Calculated properties

VNb₄O₁₂ in No. 1, neutral Fᵢ defect, 34-atom cell by DFT-HSE06 → computed HOMO-LUMO gap 2.423 eV, total magnetization of the cell 1 μB, maximum atom-resolved spin moment 0.818 μB
Sr₂CuSi₂O₇ in No. 113 by DFT-PBEsol → computed HOMO-LUMO gap 0.217 eV
Ga₅Al₃As₂Sb₆ in No. 6, neutral V(Sb) defect (site 6 of 6), 32-atom cell, from the pure elements by DFT (LDA) (remark: doubtful: it includes the strain energy of another functional's geometry) → energy of formation 3.0 eV
(101̄1) Li₆UO₆ surface in No. 166, 15.5 Å film by r²SCAN+SOC → E_vac − E_CBM 2.6 eV
RbTlS in P3m1, (11-20) surface, 4.3 Å film by DFT-HSE06 → surface energy 0.2 J m-2
Mg2LaY2 in Cmcm, (001) surface, 11.0 Å film by HSE12s → computed band gap 0.0 eV
YSc2Te4 in C2/m by SevenNet-l3i5 (machine-learned potential) → Hill-averaged shear modulus G_H 19.77 GPa, Hill-averaged Young's modulus 51.16 GPa, Poisson's ratio (Voigt–Reuss–Hill average) 0.294, longitudinal sound speed in the polycrystalline material 3.588 km/s, speed of sound (shear waves, polycrystal) 1.938 km/s, Debye temperature from elastic constants 204.9 K
SiO₂ in No. 72, Ir(Si) defect (site 1 of 2), 1 in 12 by DFT-HSE06 → cell length a 5.087 angstrom, lattice parameter b 10.80 angstrom, lattice constant c 9.019 angstrom, doped-site bond distance d_avg, averaged over the 4 nearest neighbours 1.893 angstrom, volume change per atom 1.197 %
Be₂Cd₃SSe₄ in No. 44 by DFT-HSE06 → atomic volume 23 Å^3/atom
Sr₆RhPt in No. 163, neutral V(Rh) defect, 32-atom cell, from the pure elements by DFT-r2SCAN → energy of formation 0.6 eV
(311) L12 Pt₃In surface, 7.2 Å film by MACE-MPA-0 (machine-learned potential) → surface energy 1.6 J m-2
In2Ga4P3As3 in P1, neutral Ga vacancy (next to 1 As and 3 P), 24-atom cell by DFT (LDA) → computed HOMO-LUMO gap 0.000 eV